Within hybrid DFT (HSE06), a (100) slab of Ag2TeS (Cmc21) (t_film = 4.4 Å) is found to have a computed energy gap of 2.03 eV.

Within hybrid DFT (HSE06), a (010) slab of Au-Ag compound Au7Ag5 (C2/m) (t_film = 8.6 Å) is found to have a computed energy gap of 0.00 eV.

The (010) surface of Mg5SSe4 (Immm) (10.8 Å film) was studied in HLE17, where its computed energy gap equals 2.73 eV.

Within HSE12, vanadium manganese arsenide (VMn2As) (Fm-3m) (remark: doubtful) is found to have a computed energy gap of 0.79 eV.

Within N12-SX, a (100) slab of Zn2AlNO2 (Cmc21) (t_film = 14.2 Å) is found to have a computed energy gap of 3.58 eV.

Within optB86b-vdW, a (10-10) slab of Bi2SbTe (R-3m) (t_film = 8.0 Å) is found to have a computed energy gap of 0.00 eV.

Within hybrid DFT (HSE06), barium calcium arsenide (BaCaAs2) (P-6m2) is found to have a computed energy gap of 0.52 eV.

Experimentally, bulk UPt (phase not stated) has a band gap of 0 eV (a metal, no gap). Within hybrid DFT (HSE06), a (11-20) slab of U-Pt compound UPt (R-3m) (t_film = 5.7 Å) is found to have a computed energy gap of 0.00 eV.

A (100) slab of lanthanum indium selenide (La5InSe4) (I4/m) (t_film = 9.7 Å) was studied in hybrid DFT (HSE06), where its computed energy gap equals 0.00 eV.

Within PBEsol+DMFT, the Sc-Co-Cu-Au compound Sc2Co3Cu2Au2 (Fmm2) is found to have a computed energy gap of 0.00 eV.

A (100) slab of LiCdPSe4 (I-4) (t_film = 15.4 Å) was studied in MGGAC, where its computed energy gap equals 2.69 eV.

A (100) slab of yttrium scandium nitride (YSc2N3) (Pmmn) (t_film = 9.7 Å) was studied in hybrid DFT (HSE06), where its computed energy gap equals 1.48 eV.

Within DFT (PBEsol), a (110) film of Pd8Te (about 12 Å thick, with Pt for the outermost Pd) is found to have a computed energy gap of 0.00 eV.

A 2D sheet of W2SeTe3 (Pm) (4-layer) was studied in rVV10, where its computed energy gap equals 0.00 eV.

Within hybrid DFT (HSE06), a thin (110)-oriented layer of Pt-Ag-Zn compound PtAg3Zn4 (~8 Å thick, outermost Ag replaced by In) is found to have a computed energy gap of 0.00 eV.

palladium selenide (Pd3Se4) (C2/m) was studied in HSE06+D3(BJ), where its computed energy gap equals 0.00 eV.

Within HSE06+D3(BJ), Ge4TeS3Se4 (P1) is found to have a computed energy gap of 1.65 eV.

The (110) surface of TaIr (P4/mmm) (6.0 Å film) was studied in DFT (PBEsol), where its computed energy gap equals 0.00 eV.

Within HSE03, a (010) slab of indium aluminum telluride (InAlTe3) (P21/c) (t_film = 12.2 Å) is found to have a computed energy gap of 1.41 eV.

Within DFT (r2SCAN), the (100) surface of Sr2Mn3As2O2 (I4/mmm) (7.8 Å film) is found to have a computed energy gap of 0.00 eV.

A thin (100)-oriented layer of cobalt selenide (CoSe2) (~9 Å thick, outermost Se replaced by Te) was studied in hybrid DFT (HSE06), where its computed energy gap equals 0.00 eV.

A (11-20) slab of Ga4NP2Sb (P3m1) (t_film = 7.6 Å) was studied in DFT (PBEsol), where its computed energy gap equals 0.72 eV.

Within rMS-RPBEl, Pd3Pt2Ag3 (Amm2) is found to have a computed energy gap of 0.00 eV.

Within PBE0, Mg8Si3GeO16 (Pm) is found to have a computed energy gap of 7.00 eV.